When monoclinic Sr8In2Ge in C2/m is calculated with r2SCAN, the strontium 4d density of states at the Fermi energy per eV per strontium atom is 0.33, the indium 5s density of states at the Fermi energy per eV per indium atom is 0.016, the indium 5p density of states at the Fermi energy per eV per indium atom is 0.18, the germanium 4s density of states at the Fermi energy per eV per germanium atom is 0.017 and the germanium 4p density of states at the Fermi energy per eV per germanium atom is 0.17. When Sr2Rh3Sn in R-3m is calculated with r2SCAN, the strontium 4d density of states at the Fermi energy per eV per strontium atom is 0.19, the rhodium 4d density of states at the Fermi energy per eV per rhodium atom is 0.68, the tin 5s density of states at the Fermi energy per eV per tin atom is 0.031 and the tin 5p density of states at the Fermi energy per eV per tin atom is 0.46. When trigonal HfPd3Zn2 in P-3m1 is calculated with r2SCAN, the hafnium 5d density of states at the Fermi energy per eV per hafnium atom is 0.94, the palladium 4d density of states at the Fermi energy per eV per palladium atom is 0.23 and the zinc 3d density of states at the Fermi energy per eV per zinc atom is 0.007. We ran r2SCAN on hexagonal La3FeGa5 in P-62m and found that its lanthanum 5d density of states at the Fermi energy per eV per lanthanum atom is 0.59, its lanthanum 4f density of states at the Fermi energy per eV per lanthanum atom is 0.065, its iron 3d density of states at the Fermi energy per eV per iron atom is 0.67, its gallium 4s density of states at the Fermi energy per eV per gallium atom is 0.024 and its gallium 4p density of states at the Fermi energy per eV per gallium atom is 0.27. We ran r2SCAN on YSc2InC in P4/mmm and found that its yttrium 4d density of states at the Fermi energy per eV per yttrium atom is 0.098, its scandium 3d density of states at the Fermi energy per eV per scandium atom is 0.14, its indium 5s density of states at the Fermi energy per eV per indium atom is 0.001, its indium 5p density of states at the Fermi energy per eV per indium atom is 0.033 and its carbon 2p density of states at the Fermi energy per eV per carbon atom is 0.004. When rhombohedral Sc4MgHf2 in R-3m is calculated with r2SCAN, the scandium 3d density of states at the Fermi energy per eV per scandium atom is 0.75 and the hafnium 5d density of states at the Fermi energy per eV per hafnium atom is 0.71. We ran r2SCAN on hexagonal Y10NiZn3 in P6_3/mmc and found that its yttrium 4d density of states at the Fermi energy per eV per yttrium atom is 0.61, its nickel 3d density of states at the Fermi energy per eV per nickel atom is 0.099 and its zinc 3d density of states at the Fermi energy per eV per zinc atom is 0.010. When tetragonal LaIn2Bi in P4/mmm is calculated with r²SCAN+rVV10, the lanthanum 5d density of states at the Fermi energy per eV per lanthanum atom is 0.50, the lanthanum 4f density of states at the Fermi energy per eV per lanthanum atom is 0.14, the indium 5s density of states at the Fermi energy per eV per indium atom is 0.096, the indium 5p density of states at the Fermi energy per eV per indium atom is 0.32, the bismuth 6s density of states at the Fermi energy per eV per bismuth atom is 0.040 and the bismuth 6p density of states at the Fermi energy per eV per bismuth atom is 0.34. We ran r2SCAN on orthorhombic Fe3Sn2 in Pnma and found that its iron 3d density of states at the Fermi energy per eV per iron atom is 0.54, its tin 5s density of states at the Fermi energy per eV per tin atom is 0.033 and its tin 5p density of states at the Fermi energy per eV per tin atom is 0.20. When CrNiPd4 in C2/m is calculated with r2SCAN, the chromium 3d density of states at the Fermi energy per eV per chromium atom is 1.28, the nickel 3d density of states at the Fermi energy per eV per nickel atom is 1.25 and the palladium 4d density of states at the Fermi energy per eV per palladium atom is 0.55. We ran r2SCAN on orthorhombic Pd3Ag3Au2 in Immm and found that its palladium 4d density of states at the Fermi energy per eV per palladium atom is 0.31, its silver 4d density of states at the Fermi energy per eV per silver atom is 0.049 and its gold 5d density of states at the Fermi energy per eV per gold atom is 0.073. When orthorhombic Ba3Sr7Ca2 in Cmmm is calculated with r2SCAN, the barium 5d density of states at the Fermi energy per eV per barium atom is 0.90, the strontium 4d density of states at the Fermi energy per eV per strontium atom is 0.64 and the calcium 3d density of states at the Fermi energy per eV per calcium atom is 0.52. We ran r2SCAN on Sc3Au4Sn4 in Immm and found that its scandium 3d density of states at the Fermi energy per eV per scandium atom is 0.61, its gold 5d density of states at the Fermi energy per eV per gold atom is 0.059, its tin 5s density of states at the Fermi energy per eV per tin atom is 0.021 and its tin 5p density of states at the Fermi energy per eV per tin atom is 0.16. When rhombohedral Sr2RhIrZn6 in R-3m is calculated with r2SCAN, the strontium 4d density of states at the Fermi energy per eV per strontium atom is 0.54, the rhodium 4d density of states at the Fermi energy per eV per rhodium atom is 0.20, the iridium 5d density of states at the Fermi energy per eV per iridium atom is 0.25 and the zinc 3d density of states at the Fermi energy per eV per zinc atom is 0.009. When monoclinic Ag2Zn3Al2 in C2/m is calculated with r2SCAN, the silver 4d density of states at the Fermi energy per eV per silver atom is 0.057, the zinc 3d density of states at the Fermi energy per eV per zinc atom is 0.008 and the aluminum 3p density of states at the Fermi energy per eV per aluminum atom is 0.32. We ran r2SCAN on hexagonal Mg14SiBi in P-6m2 and found that its silicon 3p density of states at the Fermi energy per eV per silicon atom is 0.58, its bismuth 6s density of states at the Fermi energy per eV per bismuth atom is 0.008 and its bismuth 6p density of states at the Fermi energy per eV per bismuth atom is 0.34.